Calculated properties

At the HISS+SOC level, the (100) monoclinic AlGa3N6Sc2 surface (space group C2/m) (13.6 Å slab) (remark: doubtful: it includes the strain energy of another functional's geometry) shows a surface energy of 2.4 J/m².
At the BEEF-vdW level, Rh5Cu (space group C2/m) (remark: doubtful: it includes the strain energy of another functional's geometry) shows a formation energy of 0.1 eV per atom.